Simulation summary

Task: estimate the PBE result for K3GaP2 (C2/c).
Answer: theoretical direct band gap 1.438 eV

Q: What does PBE give for TiPBr (P3m1) (ε_biax = -1.5% in the (0001) plane)?
A: The theoretical direct band gap is 1.157 eV.